DFT results

With r2SCAN (VASP), we obtain for interstitial Cu at the intrinsic stacking fault on (111) in InP (F-43m) (charge +1, relative to its lowest site in the bulk on the polar fault's lower-energy side) (remark: not checked against measurements; uncertain by about 0.005 eV from the potential step across the fault) a site energy E$_{site}$ for a position adjacent to 3 P and offset 5.0 Å from the middle of the fault toward the anion-polar face of 0.020 eV, an E$_{site}$ (5.3 Å from the fault midplane toward the cation face, neighbors: 3 P) of -0.003 eV and an E$_{site}$ (12.4 Å from the fault midplane toward the cation face, neighbors: 4 P) of 0.016 eV.
Calculations on Mg on Ga's site at the antiphase boundary on (110) in GaAs (F-43m) (after sliding sideways from the ideal structure, charge -1, relative to its site in the bulk) with HSE06 on r2SCAN geometries (VASP) (remark: not checked against measurements; the reference site may not be converged) yield a site energy at 0.9 Å from the fault center with 1 Ga and 3 As neighbors of 0.619 eV and a site energy at 3.0 Å from the fault center with 4 As neighbors of -0.099 eV.